Task: estimate the DFT (r2SCAN) result for Sn₂Cu₂Y [P2₁/m, #11].
Answer: n(Sn 5p) per atom summed over filled states 3.1 and normalized first moment of the occupied Sn 5p projected density of states about EF -3.25 eV

Q: What does DFT (r2SCAN) give for Zn₆Hf₅Mg [Immm, #71]?
A: The n(Hf 5d) per atom summed over filled states is 3.7, the normalized first moment of the occupied Hf 5d projected density of states about EF is -1.99 eV, the n(Zn 3d) per atom summed over filled states is 9.9 and the normalized first moment of the occupied Zn 3d projected density of states about EF is -7.45 eV.

Q: What does r²SCAN+rVV10 give for HgNaCsTe₂ [I4̄m2, #119]?
A: The n(Te 5p) per atom summed over filled states is 5.0 and the mean energy of the filled tellurium 5p states measured from the valence band edge is -1.40 eV.

Q: What does r²SCAN+rVV10 give for C₁₀H₉Cl₄N₃Pt [P2₁/m, #11]?
A: The n(Pt 5d) per atom summed over filled states is 7.9, the mean energy of the filled platinum 5d states measured from the valence band edge is -4.24 eV, the n(C 2p) per atom summed over filled states is 2.6, the mean energy of the filled carbon 2p states measured from the valence band edge is -5.26 eV, the n(N 2p) per atom summed over filled states is 3.3 and the mean energy of the filled nitrogen 2p states measured from the valence band edge is -5.97 eV.

Task: estimate the DFT (r2SCAN) result for Al₄Ga₃Ba [P4/mmm, #123].
Answer: n(Al 3p) per atom summed over filled states 2.0 and normalized first moment of the occupied Al 3p projected density of states about EF -3.98 eV

Q: What does DFT (r2SCAN) give for La8AuSn2 [C2/m]?
A: The n(Sn 5s) per atom summed over filled states is 1.3, the normalized first moment of the occupied Sn 5s projected density of states about EF is -7.22 eV, the n(Sn 5p) per atom summed over filled states is 2.8 and the normalized first moment of the occupied Sn 5p projected density of states about EF is -2.00 eV.

Task: estimate the DFT (r2SCAN) result for Au₃Nb₄Ta₂C₃ [C2/c, #15].
Answer: n(Ta 5d) per atom summed over filled states 3.8, normalized first moment of the occupied Ta 5d projected density of states about EF -3.38 eV, n(Nb 4d) per atom summed over filled states 4.1, normalized first moment of the occupied Nb 4d projected density of states about EF -3.17 eV, n(Au 5d) per atom summed over filled states 9.5 and normalized first moment of the occupied Au 5d projected density of states about EF -4.81 eV

Task: estimate the DFT (r2SCAN) result for Be₂Ru [P6₃/mmc, #194].
Answer: n(Ru 4d) per atom summed over filled states 7.1 and normalized first moment of the occupied Ru 4d projected density of states about EF -3.19 eV

Task: estimate the DFT (r2SCAN) result for MgSeO₃ [Pnma, #62].
Answer: n(Se 4p) per atom summed over filled states 2.1, mean energy of the filled selenium 4p states measured from the valence band edge -5.05 eV, n(O 2p) per atom summed over filled states 5.1 and mean energy of the filled oxygen 2p states measured from the valence band edge -3.04 eV

Task: estimate the DFT (r2SCAN) result for ReAg₃Cl₂F₆ [C2/m, #12].
Answer: n(F 2p) per atom summed over filled states 5.5 and mean energy of the filled fluorine 2p states measured from the valence band edge -5.50 eV

Task: estimate the DFT (r2SCAN) result for AlCu₂Sc₆ [Immm, #71].
Answer: n(Sc 3d) per atom summed over filled states 1.8, normalized first moment of the occupied Sc 3d projected density of states about EF -1.30 eV, n(Cu 3d) per atom summed over filled states 9.6, normalized first moment of the occupied Cu 3d projected density of states about EF -3.69 eV, n(Al 3p) per atom summed over filled states 2.9 and normalized first moment of the occupied Al 3p projected density of states about EF -1.99 eV

Q: What does DFT (r2SCAN) give for HfAc₂P₂N₆ [R3̄m, #166]?
A: The n(P 3p) per atom summed over filled states is 1.6, the mean energy of the filled phosphorus 3p states measured from the valence band edge is -5.79 eV, the n(N 2p) per atom summed over filled states is 4.2 and the mean energy of the filled nitrogen 2p states measured from the valence band edge is -3.22 eV.

Q: What does DFT (r2SCAN) give for SnGa₇Sr₂ [P4̄m2, #115]?
A: The n(Sn 5p) per atom summed over filled states is 2.6 and the normalized first moment of the occupied Sn 5p projected density of states about EF is -3.81 eV.

Task: estimate the DFT (r2SCAN) result for Ag₃Te [I4/mmm, #139].
Answer: n(Ag 4d) per atom summed over filled states 9.9, normalized first moment of the occupied Ag 4d projected density of states about EF -5.02 eV, n(Te 5s) per atom summed over filled states 1.9, normalized first moment of the occupied Te 5s projected density of states about EF -12.09 eV, n(Te 5p) per atom summed over filled states 4.7 and normalized first moment of the occupied Te 5p projected density of states about EF -3.89 eV

Q: What does DFT (r2SCAN) give for GaIr₂Ba₃ [P2₁/c, #14]?
A: The n(Ga 4p) per atom summed over filled states is 2.6 and the normalized first moment of the occupied Ga 4p projected density of states about EF is -2.10 eV.

Task: estimate the r²SCAN+U+rVV10 result for CrLiKCl₆ [C2, #5].
Answer: n(K 3p) per atom summed over filled states 6.0, mean energy of the filled potassium 3p states measured from the valence band edge -11.31 eV, n(Cr 3d) per atom summed over filled states 4.4, mean energy of the filled chromium 3d states measured from the valence band edge -2.51 eV, n(Cl 3p) per atom summed over filled states 5.5 and mean energy of the filled chlorine 3p states measured from the valence band edge -1.55 eV